Calculated properties

Task: estimate the RPBE result for Pd at the Σ7 (321)[-111] symmetric tilt grain boundary in bcc Mo (one segregated atom for every 0.93 nm² of boundary) (remark: only its sign in r2SCAN was checked against measurements).
Answer: Rice-Wang change in the work of separation per solute atom (negative if embrittling) (solute at its most stable site on either fracture surface) -0.71 eV

Q: What does DFT (r2SCAN) give for Pt at the Σ5 (210)[001] symmetric tilt grain boundary in fcc Cu (one solute atom per 0.86 nm²) (remark: only its sign was checked against measurements)?
A: The Rice-Wang change in the work of separation per solute atom (negative if embrittling) (solute at its most stable site on either fracture surface) is 0.23 eV and the change in the work of separation per area (solute at its most stable site on either fracture surface) is 0.04 J/m².